Crystal & Space group & Case & Method & Remark & Result \\
\hline
cristobalite-like germanium(IV) selenide & I-42d, No. 122 & ruthenium-for-germanium substitution (Ru_Ge) & r2SCAN+rVV10 with HSE06 band edges & less sure for a partly filled d or f shell & donor level (+/0) above Ev 0.67 eV; donor level (+/0) below Ec 1.71 eV \\
ZnTe (zinc telluride) & - & bismuth-for-zinc substitution (Bi_Zn) & DD-RSH-CAM & spin-orbit coupling matters here, and is left out & donor level (+/0) above Ev 1.64 eV; donor level (+/0) below Ec 1.17 eV; acceptor level (0/-) above Ev 2.05 eV; acceptor level (0/-) below Ec 0.75 eV \\
zinc-blende InP & F-43m & Sb on In's site, in its lowest form at each charge & DD-r2SCAN & - & donor level (+/0) above Ev 1.19 eV; pressure coefficient of ε(+1/0) − EV 23 meV/GPa; rate of change with pressure of EC − ET for the (+1/0) level 64 meV/GPa \\
GaAs (gallium monoarsenide) & - & nitrogen in an interstitial position (Nᵢ), spin state with total moment 0 μB for defect charge +1 and 1 μB for defect charge 0, metastable form of the defect at charge +1 & HISS & this method missed its lab check & donor level (+/0) above Ev 0.03 eV; donor level (+/0) below Ec 1.69 eV \\
zinc-blende AlP & F-43m & Bi on Al's site & G0W0 from r2SCAN + r2SCAN relaxation energies & spin-orbit coupling matters here, and is left out; not converged with the cell's size; not checked against measurements & double donor level (2+/+) above Ev 0.81 eV; donor level (+/0) above Ev 1.50 eV \\
C (carbon) & Fd-3m, No. 227 & hydrogen–magnesium complex (Hᵢ–Mg_C), lowest-energy configuration for each charge state & r2SCAN meta-GGA & - & acceptor level (0/-) above Ev 1.66 eV; pressure coefficient of ε(0/-1) − EV 2 meV/GPa; rate of change with pressure of EC − ET for the (0/-1) level 3 meV/GPa \\
Bi₃SbTe₆ & R-3m, No. 166 & nitrogen-for-tellurium substitution (N_Te), ordered alloy, Wyckoff 6c, site NN: 3 Bi, d_avg = 3.07 Å & DD-RSH-CAM + a hydrogenic model with r2SCAN's band mass & a lower state may be missing; spin-orbit coupling matters here, and is left out; this method missed its lab check & acceptor level (0/-) above Ev 0.00 eV; acceptor level (0/-) below Ec 0.56 eV \\
InAl3P4 & P-43m & interstitial Pd, an ordered alloy & G0W0 from r2SCAN + r2SCAN relaxation energies & a lower state may be missing; less sure for a partly filled d or f shell; the host's gap may be too narrow; not converged with the cell's size; not checked against measurements & donor level (+/0) above Ev 0.26 eV \\
Al₂SbAs & P-4m2, No. 115 & silicon-for-aluminum substitution (Si_Al), ordered alloy & HSE06 + a hydrogenic model with r2SCAN's band mass & spin-orbit coupling matters here, and is left out; this method missed its lab check & donor level (+/0) above Ev 1.32 eV; donor level (+/0) below Ec 0.02 eV \\
InGaZnO₄ (indium gallium zinc oxide) & P2/m, No. 10 & vacancy–aluminum complex (V_Zn–Al_Ga), no cation disorder, net spin moment 0 μB in charge state 0 and 1 μB in charge state -1, charge state 0 being a metastable configuration & HISS & one charge is never the lowest (negative U); may be a broken-symmetry spin state; this method missed its lab check & acceptor level (0/-) above Ev 1.34 eV; acceptor level (0/-) below Ec 2.70 eV \\
Ti on W's site in free-standing monolayer 2H-WTe2 & - & - & dielectric-dependent range-separated hybrid r2SCAN & such values missed their lab check & donor level (+/0) above Ev 0.16 eV; donor level (+/0) below Ec 1.74 eV; (+1/0) charge transition level relative to the vacuum level -5.04 eV; acceptor level (0/-) above Ev 0.80 eV; acceptor level (0/-) below Ec 1.10 eV; (0/-1) charge transition level relative to the vacuum level -4.40 eV \\
AlInP₂ & P-4m2, No. 115 & arsenic in an interstitial position (Asᵢ) & G0W0 from r2SCAN + r2SCAN relaxation energies & a lower state may be missing; not converged with the cell's size; not checked against measurements & donor level (+/0) above Ev 1.21 eV; acceptor level (0/-) above Ev 1.71 eV \\
Zn4SeS3 & P-43m & Ge on Zn's site, an ordered alloy & G0W0 from r2SCAN + r2SCAN relaxation energies & a charge may not be stable; the host's gap may be too narrow; not converged with the cell's size; not checked against measurements & double donor level (2+/+) above Ev 1.65 eV; donor level (+/0) above Ev 1.62 eV \\
Si (elemental silicon) & - & platinum–germanium complex (Pt_Si–Ge_Si), spin-polarized, total moment 0 μB at charge state 0 and 1 μB at charge state -1 & DD-r2SCAN & the spin is unsure; the pair isn't bound at some charges & acceptor level (0/-) above Ev 0.90 eV; acceptor level (0/-) below Ec 0.25 eV \\
Nb_i in a-SiN:H ([H] = 20 at.%) & - & average of the lowest-energy sites of the cells & PBEsol on r2SCAN geometries & not checked against measurements; the glass is a bond-switching model; the guest binds to a flaw of the glass in some cells; this method may prefer other sites & triple donor level (3+/2+) above Ev 0.37 eV \\
cubic lanthanum sesquioxide & - & palladium-for-lanthanum substitution (Pd_La), Wyckoff 8a site, 6-fold coordinated by O, mean neighbour distance 2.45 Å & DD-RSH-CAM & less sure for a partly filled d or f shell; r2SCAN misplaces the host's 4f levels; the carriers may be the host's own; a charge may not be stable; the host's gap may be too wide & transition level (3+/+) above Ev 1.68 eV; transition level (3+/+) below Ec 4.54 eV \\
Zn₃MgSe₄ & P-43m, No. 215 & tungsten-for-magnesium substitution (W_Mg), ordered alloy & HSE06 hybrid DFT & spin-orbit coupling matters here, and is left out; less sure for a partly filled d or f shell; the host's gap may be too narrow & double donor level (2+/+) above Ev 1.40 eV; double donor level (2+/+) below Ec 1.24 eV; donor level (+/0) above Ev 2.05 eV; donor level (+/0) below Ec 0.59 eV \\
ZnSe (zinc monoselenide) & - & bismuth-for-zinc substitution (Bi_Zn) & r2SCAN with HSE06 band edges + a polaron self-interaction correction & spin-orbit coupling matters here, and is left out; the host's gap may be too narrow & donor level (+/0) above Ev 1.91 eV; donor level (+/0) below Ec 0.51 eV \\
ZnMgSe₂ & P-4m2, No. 115 & rhodium-for-magnesium substitution (Rh_Mg), ordered alloy & HSE06 hybrid DFT & less sure for a partly filled d or f shell; a charge may not be stable; the host's gap may be too narrow & double donor level (2+/+) above Ev 0.10 eV; double donor level (2+/+) below Ec 2.85 eV \\
zircon-type ZrSiO₄ & - & yttrium–phosphorus complex (Y_Zr–P_Si), lowest-energy configuration for each charge state & HSE06 hybrid DFT & the pair may not be bound; its two charges lie on unlike sites or axes; not checked against measurements & transition level (0/2-) above Ev 5.91 eV; pressure coefficient of ε(0/-2) − EV 24 meV/GPa; rate of change with pressure of EC − ET for the (0/-2) level 3 meV/GPa \\
NH2 on Te's site in free-standing monolayer 2H-MoTe2 & - & - & r2SCAN+rVV10 & the same atoms are lower as another defect; such values missed their lab check & acceptor level (0/-) above Ev 1.22 eV; acceptor level (0/-) below Ec -0.04 eV; (0/-1) charge transition level relative to the vacuum level -3.86 eV; double acceptor level (-/2-) above Ev 1.77 eV; double acceptor level (-/2-) below Ec -0.60 eV; (-1/-2) charge transition level relative to the vacuum level -3.31 eV \\
β-Si3N4 & P63/m & Ge on Si's site next to P on Si's site, net spin 1 μB at charge 0 and 0 μB at charge -1, in a metastable form at charge -1 & DD-r2SCAN & one charge is never the lowest (negative U) & acceptor level (0/-) above Ev 5.02 eV; acceptor level (0/-) below Ec 1.93 eV \\
bromellite (beryllium monoxide) & - & oxygen monovacancy (V_O), spin state with total moment 1 μB for defect charge -3 and 0 μB for defect charge -4, metastable form of the defect at charge -3 & r2SCAN meta-GGA & one charge is never the lowest (negative U); the same atoms are lower as another defect; an unsure charge correction; this method missed its lab check & transition level (3-/4-) above Ev 8.00 eV; transition level (3-/4-) below Ec 0.55 eV \\
WO₃ (tungstia) & P2₁/c, No. 14 & ruthenium in an interstitial position (Ruᵢ) & HSE06 hybrid DFT & a lower state may be missing; a less sure level; less sure for a partly filled d or f shell; an unsure finite-size correction; the host's gap is unsure; this method missed its lab check & transition level (6+/5+) above Ev 0.74 eV; transition level (6+/5+) below Ec 2.43 eV \\